Computed values

## Nb, Hf_Nb defect
PBEsol results
remark: this method makes the host too soft in shear; a doubtful electronic state; this method missed its lab check
slope of the formation energy with tensile biaxial strain in the (110) plane: -19 meV/%
slope of the formation energy with tensile strain under uniaxial stress along [100]: -12 meV/%